DFT results

We ran r2SCAN+U on TaMoO5 in C2/c and found that its volume per atom is 12.1 A^3/atom. When Ni7Mn in Fm-3m is calculated with DFT-r2SCAN, the volume per atom is 10.8 A^3/atom.